Calculated properties

NbOTe in Pmn2_1, at 5 GPa
functional: DFT-PBEsol
a: 3.502 Å
unit cell dimension b: 5.253 Å
c-axis lattice parameter: 5.524 Å
crystallographic density Dx: 7.729 g/cm^3
mean nearest-neighbor separation: 2.268 Å
d_min(O–first shell): 2.022 Å

SnSe, two-dimensional (2D) nanosheet
functional: DFT (LDA)
calculated energy band gap: 0.72 eV

YCo4B in P6/mmm
functional: PET-OMat-S (machine-learned potential)
enthalpy of formation: -0.29 eV per atom

Fe2Co3Ni3 in P4mm
functional: DFT-PBE
N(E) within ~0.2 eV of EF: 0.788 states/eV per atom
spin polarisation near the Fermi level: -51.62 %
maximum spin magnetic moment on a single atom: 2.685 μB

ordered PbS0.5Se0.25Te0.25 in Pm, (100) biaxial strain, ε = +0.75%
functional: r²SCAN+rVV10
CBM effective mass: 0.30 m_0

LaGdV2O6 in P4/mmm
functional: DFT-r2SCAN
remark: not the ground state; doubtful: it includes the strain energy of another functional's geometry
enthalpy of formation: -3.12 eV per atom

HfVS4, two-dimensional (2D) nanosheet, uniaxial strain of +0.8% in the sheet plane, transverse to the shortest primitive vector
functional: DFT (LDA)
magnetic moment per atom: 0.15 μB/atom

ordered Mg0.75Zn0.25Te0.875Se0.125 in Imm2, (001) biaxial strain, ε = -1.5%
functional: DFT-PBEsol
directionally averaged hole effective mass (harmonic mean): 0.277 m_0
total energy per atom referenced to zero strain: 3.430 meV per atom
mean biaxial stress (tension positive): -1.401 GPa

PbCaRu2O6 in I-42m, [100] axis strained uniaxially by -1%
functional: DFT-PBE
average volume per atom: 12.1 Å³ per atom

MnFeCo6 in P4/mmm, -1.6% uniaxial strain along [110]
functional: DFT (LDA)
average volume per atom: 9.7 Å³ per atom

CeRu2Si2 in I4/mmm, (001) biaxial strain, ε = -0.5%
functional: SevenNet-0 (machine-learned potential)
remark: without LO-TO splitting
top zone-centre optical mode: 348 cm⁻¹

zinc-blende CdS
functional: GW (G0W0@PBE)
calculated energy band gap: 1.87 eV
lab value: band gap 2.42 eV (sphalerite, 298 K)